{"compound": "LiBaSb", "space_group": "P6₃/mmc, #194", "system": "element: Ba", "method": "r2SCAN+rVV10, harmonic", "square root of the one-axis MSD of barium atoms at 298 K from vdW-corrected r²SCAN [Å]": 0.112}